HSE06 predicts that interstitial H near the interface of pseudomorphic Si on Si0.75Ge0.25(001) (6.8 Å into the Si from interface 1, bonded to 2 Si at charge +1, bonded to 1 Si at charge -1, Fermi level at the VBM of Si0.75Ge0.25, against H2 molecules) (remark: one site in one model; its depth differs with its charge; not checked against measurements) has a formation energy (charge +1) of 1.04 eV. HISS predicts that interstitial C atom in the vicinity of the a-Al₂O₃/a-InGaZn₄O₇ interface (5.7 Å into the amorphous InGaZn4O7 from interface 2, bonded to 3 O at charge +4, bonded to 1 In + 2 O at charge +2, Fermi level at the VBM of amorphous InGaZn4O7, against graphite) (remark: one site in one model; not checked against measurements) has a formation energy (charge +2) of -3.44 eV. r2SCAN predicts that interstitial hydrogen near the Si₂N₂O/Si(001) heterointerface (0.4 Å into the amorphous Si2N2O from interface 2, bonded to 1 N at charge +1, bonded to 1 N at charge -1, Fermi level at the VBM of Si, against H2 molecules) (remark: one site in one model; the H stays a proton, with its electrons on the stack's own atoms; not checked against measurements) has a formation energy (charge 0) of 0.63 eV and a formation energy (charge -1) of 1.30 eV. HISS predicts that V_O in amorphous In-Mg-O (In:Mg = 5:1 at. ratio) (averaged across sites, E_F at the CBM, relative to half the O₂ energy) (remark: a learned potential made the glass; not checked against measurements) has a formation energy (charge +2) of 3.18 eV. r2SCAN gives interstitial O atom in the vicinity of the a-HfO₂/a-In₃GaZn₂O₈ interface (0.3 Å into the amorphous In3GaZn2O8 from interface 2, bonded to 1 Hf + 1 In + 1 O at charge 0, bonded to 2 Hf + 1 In at charge -2, Fermi level at the VBM of amorphous In3GaZn2O8, against O2 molecules) (remark: one site in one model; its depth differs with its charge; not checked against measurements) a formation energy (charge -2) of 3.09 eV. r2SCAN+rVV10//rev-vdW-DF2 predicts that adsorbed CH₂OH on Mo(321) with preadsorbed I at 6.3 atoms/nm² (surface cell area 1.11 nm²) (remark: the same calculation in rev-vdW-DF2 missed its lab check on clean surfaces) has a formation energy (against CH4(g), H2O(g) and H2(g)) of 1.03 eV and a change in adsorption energy from the clean surface (positive if weaker) of 0.79 eV. r2SCAN+rVV10//rev-vdW-DF2 predicts that Ni(NO) surface species on a Ni₂Al₃(10-11) slab with aluminum termination (remark: the same calculation in rev-vdW-DF2 missed its lab check; a ligand is bound by another atom than usual; some starts fell apart, so it may be short-lived) has a formation energy (against Ni(s), NH3(g), H2O(g) and H2(g)) of 1.35 eV. rev-vdW-DF2 predicts that Ni(dmap) adsorbed on Ni/Si-terminated NiSi(111) precovered with 10.4 O per nm² (1.54 nm² cell, dmap: 1-dimethylamino-2-propoxide) (remark: this method missed its lab check on clean surfaces; the surface itself rearranges; the layer rearranges into a lower form than its reference; the layer has a lower arrangement that the search missed; may include a further rebuilding of the surface) has a formation energy (against Ni(s), CH4(g), H2O(g), NH3(g) and H2(g)) of 1.69 eV. r2SCAN gives N on O's site near the interface of amorphous HfO2 on amorphous InGaZn4O7 (5.5 Å into the amorphous HfO2 from interface 2, at a site bonded to 4 Hf, Fermi level at the VBM of amorphous InGaZn4O7, against N2 molecules and O2 molecules) (remark: one site in one model; includes a wider rearrangement of the stack; not converged with the cell's size; not checked against measurements) a formation energy (charge +5) of -2.02 eV, a formation energy (charge +4) of -0.62 eV, a formation energy (charge +3) of 0.84 eV, a formation energy (charge +2) of 2.31 eV and a formation energy (charge +1) of 3.92 eV. r2SCAN predicts that an In vacancy near the interface of pseudomorphic In0.5Ga0.5As on InP(001) (6.7 Å into the InP from interface 1, at a site bonded to 4 P, Fermi level at the VBM of In0.5Ga0.5As, against tetragonal In) (remark: one site in one model; the defect moves or rebonds away from this site; not checked against measurements) has a formation energy (charge +3) of 4.04 eV, a formation energy (charge +1) of 3.28 eV and a formation energy (charge 0) of 3.85 eV. optB88-vdW//rev-vdW-DF2 predicts that NH2NH adsorbed on Ru(0001) precovered with 11.8 F per nm² (1.02 nm² cell) (remark: the same calculation in rev-vdW-DF2 missed its lab check on clean surfaces) has a formation energy (against NH3(g) and H2(g)) of -0.01 eV and a change in adsorption energy from the clean surface (positive if weaker) of -0.08 eV. optB88-vdW//rev-vdW-DF2 gives adsorbed CCHCHCCHC on Al/Ru-terminated RuAl(110) (remark: the same calculation in rev-vdW-DF2 missed its lab check) a formation energy (against CH4(g) and H2(g)) of 6.72 eV. rev-vdW-DF2 predicts that SiHCl2 adsorbed on Si-terminated Mo3Si(110) precovered with 17.7 Mo per nm² (1.35 nm² cell) (remark: this method missed its lab check on clean surfaces; an adsorbed state may be short-lived) has a formation energy (against HCl(g), SiH4(g) and H2(g)) of -4.25 eV and a change in adsorption energy from the clean surface (positive if weaker) of -1.39 eV. rev-vdW-DF2 predicts that CH3C(CH3)NCCH2 adsorbed on Al/Cu-terminated η2-CuAl(001) (axes b < c < a) (remark: this method missed its lab check) has a formation energy (against CH4(g), NH3(g) and H2(g)) of 4.41 eV. RPBE//rev-vdW-DF2 gives the CH₂/CoAl(110) adsorption system (Al/Co-terminated, 7.7 CH₃/nm² preadsorbed) (surface cell area 0.91 nm²) (remark: the same calculation in rev-vdW-DF2 missed its lab check on clean surfaces) a formation energy (against CH4(g) and H2(g)) of 2.27 eV and a change in adsorption energy from the clean surface (positive if weaker) of 1.01 eV. r2SCAN predicts that an O vacancy near the interface of SiO2 on relaxed Si0.75Ge0.25(001) (0.0 Å into the amorphous SiO2 from interface 1, at a site bonded to 2 Si, Fermi level at the VBM of Si0.75Ge0.25, against O2 molecules) (remark: one site in one model; not checked against measurements) has a formation energy (charge 0) of 4.67 eV. r2SCAN predicts that a Ge monovacancy near the interface between SiO₂ and Ge(001) (Ge side of interface 1, depth 3.4 Å, site with 4 Ge neighbors, E_F = E_VBM of Ge, Ge reference) (remark: one site in one model; not checked against measurements) has a formation energy (charge -4) of 4.27 eV. r2SCAN predicts that F interstitial in amorphous In-Zn-O (In:Zn = 2:1) (site where it relaxes to a fluoride ion in the -1 charge state, d(F–Zn) = 2.16 Å, d(F–In) = 2.25, 2.35 Å, E_F = E_C, μ_F = ½E(F₂)) (remark: a learned potential made the glass; not checked against measurements; one site in one model; includes a lasting rearrangement of the glass) has a formation energy (charge -1) of -3.08 eV. rev-vdW-DF2 gives the cyclo[CH₂CH₂CH₂CHCHCH] surface species on platinum (111) (remark: this method missed its lab check) a formation energy (against CH4(g) and H2(g)) of 3.81 eV. RPBE//rev-vdW-DF2 predicts that Cp adsorbed on Si-terminated MnP-type RhSi(011) (axes b < a < c) precovered with 12.6 Si per nm² (surface cell area 1.58 nm²) (remark: the same calculation in rev-vdW-DF2 missed its lab check on clean surfaces; the search may have missed a lower arrangement of the layer) has a formation energy (against CH4(g) and H2(g)) of 6.67 eV and a change in adsorption energy from the clean surface (positive if weaker) of 0.22 eV. HISS predicts that interstitial oxygen near the SiO₂/Si(111) heterointerface (0.9 Å into the Si from interface 1, bonded to 2 Si at charge 0, Fermi level at the VBM of Si, against O2 molecules) (remark: one site in one model; the defect moves or rebonds away from this site; not checked against measurements) has a formation energy (charge 0) of -3.50 eV. optB88-vdW//rev-vdW-DF2 gives AlH(CH₃) at Al-terminated ZrAl₃(110) (D0₂₃ phase) (remark: the same calculation in rev-vdW-DF2 missed its lab check) a formation energy (against Al(s) and CH4(g)) of -0.26 eV. r2SCAN+rVV10//rev-vdW-DF2 gives SiI₂N(CH₃)₂ on the Si/Ti-terminated C54 TiSi₂(131) surface (a < b < c setting) (remark: the same calculation in rev-vdW-DF2 missed its lab check; an adsorbate has partly split; some starts fell apart, so it may be short-lived) a formation energy (against CH4(g), NH3(g), SiH4(g), HI(g) and H2(g)) of -2.47 eV. rev-vdW-DF2 gives COOH/Ir(211) precovered with hfac at a density of 1.6 nm⁻² (1.82 nm² cell, hfac: hexafluoroacetylacetonate) (remark: this method missed its lab check on clean surfaces) a formation energy (against H2O(g), CH4(g) and H2(g)) of 0.46 eV.